Ga5Al3Se8 in P3m1, Si on the Al site (site 2 of 3), substitution level 1/12 by r2SCAN+rVV10 (remark: doubtful: it includes the strain energy of another functional's geometry) -> substitutional energy 2.41 eV
B2 caesium chloride, I on the Cl site, substitution level 1/16 by MACE-MPA-0 (machine-learned potential) -> substitutional energy 0.93 eV